First-principles data

alpha-cristobalite SiO2 (101) surface carrying 4.9 × 10¹⁴ single silanols/cm², band of the O-H stretch of weakly hydrogen-bonded OH bonded to Si (the higher in wavenumber of 2 such; 2 modes per cell) at the reacting site before the step O-H* + SiMe3(NC4H8) → O-SiMe2(NC4H8)* + CH4, 1.6 nm² surface cell
functional: DFT-PBEsol
remark: such values missed their lab check in r2SCAN+rVV10
harmonic band position averaged over modes with intensities as weights: 3589 cm⁻¹